Computed values

## Sn4SSe7 (Cm), sheet, 1 layer
LDA results
hole effective mass (harmonic mean over directions): 0.334 m_0

## Pd2Si (Fm-3m)
PET-OMat-S (machine-learned potential) results
G_H: 35.36 GPa
Young's modulus E in the Hill approximation: 98.66 GPa
elastic modulus C11: 195.5 GPa
elastic modulus C12: 137.7 GPa
elastic modulus C44: 40.46 GPa
Poisson's ratio ν_H in the Hill approximation: 0.395